Calculated properties

| Crystal | Space group | Method | Result | observed |
|---|---|---|---|---|
| PtTi9O20 | I-4 | DFT-r2SCAN | crystallographic density D<sub>x</sub> 4.55 g cm⁻³; energy above the convex hull of competing phases 37 meV/atom; crystal binding energy relative to isolated atoms 6.51 eV per atom | - |
| Mo<sub>2</sub>GaN | P6<sub>3</sub>/mmc | DFT-r2SCAN | crystallographic density D<sub>x</sub> 9.04 g cm⁻³; energy above the convex hull of competing phases 192 meV/atom; crystal binding energy relative to isolated atoms 4.93 eV per atom; DOS at E<sub>F</sub> 0.82 per eV per atom | - |
| Nb4CuC3Sb | P3m1 | DFT-r2SCAN | crystallographic density D<sub>x</sub> 7.93 g cm⁻³; crystal binding energy relative to isolated atoms 6.53 eV per atom; DOS at E<sub>F</sub> 0.679 per eV per atom | - |
| LaPd<sub>4</sub>Al | P4/mmm | DFT-r2SCAN | crystallographic density D<sub>x</sub> 9.54 g cm⁻³; energy above the convex hull of competing phases 4 meV/atom; crystal binding energy relative to isolated atoms 4.87 eV per atom; DOS at E<sub>F</sub> 0.20 per eV per atom | - |
| Co<sub>4</sub>Sc<sub>3</sub>Cr<sub>2</sub>V<sub>3</sub>O<sub>16</sub> | P1 | DFT-r2SCAN | crystallographic density D<sub>x</sub> 4.80 g cm⁻³; energy above the convex hull of competing phases 67 meV/atom; crystal binding energy relative to isolated atoms 5.96 eV per atom | - |
| phi-AgIn<sub>2</sub> | I4/mcm | DFT-r2SCAN | crystallographic density D<sub>x</sub> 8.33 g cm⁻³; energy above the convex hull of competing phases 19 meV/atom; crystal binding energy relative to isolated atoms 2.60 eV per atom; DOS at E<sub>F</sub> 0.38 per eV per atom | - |
| 2H-MoS<sub>2</sub> | P6<sub>3</sub>/mmc | r2SCAN+rVV10 | crystallographic density D<sub>x</sub> 4.90 g cm⁻³; energy above the convex hull of competing phases -258 meV/atom; crystal binding energy relative to isolated atoms 5.04 eV per atom | density 5.06 g/cm³ (hexagonal, molybdenite, 288 K), cohesive energy 5.13 eV per atom (heats of formation) |
| Nb<sub>5</sub>Te<sub>4</sub> | I4/m | r2SCAN+rVV10 | crystallographic density D<sub>x</sub> 8.22 g cm⁻³; crystal binding energy relative to isolated atoms 5.34 eV per atom; DOS at E<sub>F</sub> 0.561 per eV per atom | - |